Computed values

Task: estimate the HISS result for the (1 0 0) facet of ZnAu2MgBa (space group I-4m2) (film 4.3 angstroms in thickness) (remark: doubtful: it includes the strain energy of another functional's geometry).
Answer: surface energy 0.7 J/m²

Task: estimate the r²SCAN result for the (010) surface of InBiS2 (space group P21/m) (11.1 Å film).
Answer: surface energy 0.3 J/m²

Task: estimate the r²SCAN result for the (100) surface of WTi3Mo2C6 (space group C2/m) (9.2 Å film).
Answer: surface energy 3.1 J/m²

Q: What does HSE06 give for the (1 0 0) facet of HfGeO4 (space group P-421m) (film 11.6 angstroms in thickness)?
A: The surface energy is 1.0 J/m².

Q: What does MACE-MPA-0 (machine-learned potential) give for the (1 0 0) facet of PbSr2Ge2 (space group Cmmm) (film 6.0 angstroms in thickness)?
A: The surface energy is 0.6 J/m².

Task: estimate the PBEsol result for the (1 0 0) facet of Pd2Pt4Nb (space group C2/m) (film 8.7 angstroms in thickness).
Answer: surface energy 2.2 J/m²

Q: What does optPBE-vdW give for the (0 1 0) facet of double perovskite La2LiSbO6 (film 8.6 angstroms in thickness) (remark: doubtful: it includes the strain energy of another functional's geometry)?
A: The surface energy is 1.3 J/m².

Task: estimate the PBEsol result for the (1 1 0) facet of WV3 (space group Fm-3m) (film 8.5 angstroms in thickness).
Answer: surface energy 2.9 J/m²

Task: estimate the PBEsol result for the (11-20) facet of Zn2Cd2KAs3 (space group R-3m) (film 10.5 angstroms in thickness).
Answer: surface energy 0.5 J/m²

Task: estimate the PET-OMat-S (machine-learned potential) result for the (10-10) facet of FeTaB (space group P-62m) (film 15.3 angstroms in thickness).
Answer: surface energy 3.5 J/m²

Q: What does rMS-RPBEl give for the (1 0 1) facet of Al3Ni2Ru (space group P4/mmm) (film 8.4 angstroms in thickness) (remark: doubtful: it includes the strain energy of another functional's geometry)?
A: The surface energy is 2.6 J/m².

Task: estimate the PET-OMat-S (machine-learned potential) result for the (10-10) facet of SnPbS2 (space group P-3m1) (film 8.3 angstroms in thickness) (remark: doubtful: the cells may differ in a second way, such as a distortion that only some of them made, so their differences needn't come from the stated change).
Answer: surface energy 0.3 J/m²

Task: estimate the vdW-DF-C09 result for the (110) surface of MnAlSi (space group I4mm) (10.6 Å film) (remark: doubtful: it includes the strain energy of another functional's geometry).
Answer: surface energy 2.3 J/m²

Q: What does WC give for the (110) surface of MgAu8Al2 (space group C2/m) (7.7 Å film) (remark: doubtful: it includes the strain energy of another functional's geometry)?
A: The surface energy is 1.5 J/m².

Task: estimate the PET-OMat-S (machine-learned potential) result for the (11-20) surface of SrFeO6I (space group P312) (7.8 Å film) (remark: not the ground state).
Answer: surface energy 1.1 J/m²

Q: What does mBEEF give for the (010) surface of CaMg5Ag2 (space group Immm) (13.0 Å film) (remark: doubtful: it includes the strain energy of another functional's geometry)?
A: The surface energy is 0.8 J/m².

Q: What does HSE06 give for the (1 1 0) facet of ZnNiHfMg (space group F-43m) (film 8.9 angstroms in thickness) (remark: doubtful: it includes the strain energy of another functional's geometry)?
A: The surface energy is 1.5 J/m².

Task: estimate the HSE06 result for the (1 1 0) facet of AcOH (space group F-43m) (film 10.3 angstroms in thickness).
Answer: surface energy 0.7 J/m²

Q: What does r²SCAN give for the (110) surface of Sc2CoGa (space group Fm-3m) (9.0 Å film) (remark: not the ground state; doubtful: it includes the strain energy of another functional's geometry)?
A: The surface energy is 1.6 J/m².

Q: What does r²SCAN give for the (10-11) facet of Mo2O3 (space group R-3c) (film 9.7 angstroms in thickness)?
A: The surface energy is 2.4 J/m².

Q: What does BEEF-vdW give for the (0 0 1) facet of SnTi2 (space group Cmcm) (film 8.9 angstroms in thickness) (remark: doubtful: it includes the strain energy of another functional's geometry)?
A: The surface energy is 1.6 J/m².

Task: estimate the HSE06 result for the (1 0 0) facet of Ag2MgSiTe4 (space group I-42m) (film 12.6 angstroms in thickness).
Answer: surface energy 0.4 J/m²

Q: What does r2SCAN+rVV10 give for the (1 0 0) facet of Sn4Rh3 (space group C2/m) (film 6.3 angstroms in thickness) (remark: doubtful: it includes the strain energy of another functional's geometry)?
A: The surface energy is 1.8 J/m².

Task: estimate the r²SCAN result for the (1 1 0) facet of AlFeMnTi (space group F-43m) (film 4.1 angstroms in thickness) (remark: doubtful: it includes the strain energy of another functional's geometry).
Answer: surface energy 1.9 J/m²

Task: estimate the vdW-DF3-opt1 result for the (010) surface of BeZn3SeTe3 (space group Cm) (8.3 Å film) (remark: doubtful: it includes the strain energy of another functional's geometry).
Answer: surface energy 0.4 J/m²

Task: estimate the r²SCAN result for the (10-10) facet of AlGa2Pd4Ca (space group R-3m) (film 5.0 angstroms in thickness).
Answer: surface energy 1.1 J/m²

Q: What does AM05 give for the (100) surface of Cd2Zn3S4Se (space group I-4m2) (3.9 Å film) (remark: doubtful: it includes the strain energy of another functional's geometry)?
A: The surface energy is 0.4 J/m².

Task: estimate the PET-MAD-S 1.6 (machine-learned potential) result for the (0 1 0) facet of AlScGe (space group Cmcm) (film 9.8 angstroms in thickness).
Answer: surface energy 1.4 J/m²

Q: What does Stillinger-Weber (force field) give for the (1 0 0) facet of Zn4HgSTe4 (space group Imm2) (film 8.5 angstroms in thickness)?
A: The surface energy is 0.7 J/m².

Task: estimate the PBEsol result for the (1 0 0) facet of Ga2PdCaGe (space group I4mm) (film 6.2 angstroms in thickness).
Answer: surface energy 1.0 J/m²

Q: What does HISS give for the (11-20) surface of Mg2Zn3SSe4 (space group R3m) (6.0 Å film) (remark: doubtful: it includes the strain energy of another functional's geometry)?
A: The surface energy is 0.5 J/m².

Q: What does r2SCAN+SOC give for the (10-11) facet of Y2Mg4Ca3 (space group P-3m1) (film 12.9 angstroms in thickness) (remark: doubtful: it includes the strain energy of another functional's geometry)?
A: The surface energy is 0.8 J/m².